{"formula": "NiAl(110) on Sr-ended SrZrO3(101) (orthorhombic perovskite structure)", "xc": "r²SCAN+rVV10", "remark": "this method failed a lab check: a work of adhesion's change between two substrates", "work of separation W_sep [J/m²]": 1.51, "interfacial work of adhesion (bounded above by 2γ of the metal) [J/m²]": 1.51, "angle of contact [degrees]": 104}
{"formula": "W (110) on V-terminated V₃Si (111) (A15 structure)", "xc": "r²SCAN+rVV10", "work of separation W_sep [J/m²]": 4.93, "interfacial work of adhesion (bounded above by 2γ of the metal) [J/m²]": 4.93, "angle of contact [degrees]": 75, "interface spacing [Å]": 1.91}
{"formula": "CeO₂ (111) covered by BaCu₂O₂ (112)", "xc": "r²SCAN+rVV10", "work of separation W_sep [J/m²]": 1.41, "smallest cross-interface atomic separation [Å]": 1.78, "interfacial dipole [eV]": 0.19}
{"formula": "Ag (111) on LiTaO₃ (101̄0) (lithium niobate structure)", "xc": "r²SCAN+rVV10", "remark": "this method failed a lab check: a work of adhesion's change between two substrates", "work of separation W_sep [J/m²]": 0.62, "interfacial work of adhesion (bounded above by 2γ of the metal) [J/m²]": 0.62, "angle of contact [degrees]": 120}
{"formula": "Li₂S (110) covered by RbLaO₂ (101̄4)", "xc": "r²SCAN+rVV10", "work of separation W_sep [J/m²]": 0.67, "smallest cross-interface atomic separation [Å]": 1.93, "interfacial dipole [eV]": -2.39}
{"formula": "Co₂MnSn (100) covered by cubic NbN (100)", "xc": "r²SCAN+rVV10", "work of separation W_sep [J/m²]": 4.43, "smallest cross-interface atomic separation [Å]": 2.03, "contact potential across the interface [eV]": -0.64}
{"formula": "Si₃Ge (210) [diamond structure (310)] covered by PdCoO₂ (0001)", "xc": "r²SCAN+rVV10", "remark": "this method failed a lab check: work of separation", "work of separation W_sep [J/m²]": 4.14}
{"formula": "R-3m Bi(0001) on Pm-3m PrB6(111)", "xc": "r²SCAN+rVV10", "work of separation W_sep [J/m²]": 0.52, "smallest cross-interface atomic separation [Å]": 2.64, "contact potential across the interface [eV]": -0.11}